crystal; system; theory; remark; Bader charge of Zr (ground state) [e]; Bader charge of Zr (with the core hole, counting its charge) [e]
clean (001) face of ZrO₂ in the monoclinic phase; "surface Zr atom (bonded to 6 O, and to Cl of the adsorbate; 1.1 Å below the adsorbate-free surface's top heavy atom) beside reacted SiMe3Cl (split into C3H9Si (on O) and Cl (on Zr)), areal coverage of 0.93 per square nanometer"; r²SCAN on r²SCAN+rVV10 geometries; "the surface is metastable, as it has a lower form; other products may be lower"; 2.61; 2.64